Q: What does r2SCAN-D4/SMD//B3LYP-D4 give for aqueous-phase scission of the tungsten–oxygen bond in WO2(OH)-OWO2OH (a molecular model for WO3) by the HF2⁻ ion (4 extra explicit H2O, [etchant] = 1 M, incoming ligand coordinates to the metal first) (remark: this method missed its lab check; includes the metal's uptake of water; the metal may hold too few waters; forms with a further bridge, which can be much lower, were left out)?
A: The G_rel of intermediate 3 (bond intact, new non-H2O ligand on metal, zero at separated reactants, 25 °C) is -94.7 kJ mol⁻¹, the Gibbs free energy of the fourth transition state (W-O bond cleavage) relative to the separated reactants at 25 °C is -66.8 kJ mol⁻¹ and the Gibbs free energy of the product complex relative to the separated reactants at 25 °C is -81.3 kJ mol⁻¹.

Q: What does ωB97M-V/C-PCM//B3LYP-D4 give for the aqueous cleavage of the Si-O bond of SiF3-OSi(OH)3 (a cluster model of SiO2) by H2O2 (keeping its O-O bond) (3 further explicit waters, etchant at 1 mol/L, associative path) (remark: this method missed its lab check)?
A: The ΔG(separated reactants → adduct IM3) at 25 °C is 46.1 kJ mol⁻¹, the free energy of the fourth transition state (Si–O bond breaking with hydrogen transfer) with respect to the isolated reactants at 25 °C is 62.5 kJ mol⁻¹ and the Gibbs free energy of the product complex relative to the separated reactants at 25 °C is 64.6 kJ mol⁻¹.

Q: What does ωB97M-V/SMD//B3LYP-D4 give for the HF-mediated cleavage, with HCl, of the Si–N bond in the SiO_xN_y cluster Si(OSiH3)(NH2)2–NHSiH3 in aqueous solution (1 M pre-complexed etchant, +3 explicit H2O, associative route) (remark: this method missed its lab check)?
A: The ΔG(separated reactants → adduct IM3) at 25 °C is -134.4 kJ mol⁻¹, the Gibbs free energy of the fourth transition state (Si-N bond cleavage) relative to the separated reactants at 25 °C is -105.3 kJ mol⁻¹ and the Gibbs free energy of the product complex relative to the separated reactants at 25 °C is -126.8 kJ mol⁻¹.

Task: estimate the LC-ωPBE-D3(BJ)/SMD//B3LYP-D4 result for the Si–N bond-breaking reaction between HF2⁻ and a cluster mimicking silicon nitride (Si(NH2)2F-NHSiH3) under aqueous conditions (6 extra explicit H2O, [etchant] = 1 M, associative pathway) (remark: this method missed its lab check).
Answer: ΔG(separated reactants → adduct IM3) at 25 °C -47.6 kJ mol⁻¹, Gibbs free energy of the fourth transition state (2 H transfers) relative to the separated reactants at 25 °C -18.0 kJ mol⁻¹, ΔG(separated reactants → adduct Int4) at 25 °C -24.6 kJ mol⁻¹ and Gibbs free energy of the fifth transition state (Si–N bond cleavage) relative to the separated reactants at 25 °C 0.2 kJ mol⁻¹